First-principles data

When B9 Be1 H3 O16 (201) (No. 1) is calculated with r²SCAN, the γ_surf is 0.7 J/m^2. When Co2In2ZrTeO10 (P21/c) is calculated with r2SCAN+U+rVV10 (remark: the magnetic order is undecided), the net magnetization is 0.0 μB/atom.